formula & space group & method & remark & result \\
\hline
AgZnSbO4 & I-4 & GGA-PBEsol & doubtful: the gap is so narrow that the bands may be crossed or inverted & calculated smallest direct gap 0.359 eV \\
Mg₃SSeTe & Imm2, orthorhombic & GGA-PBEsol & - & mean electron mass 0.21 electron masses \\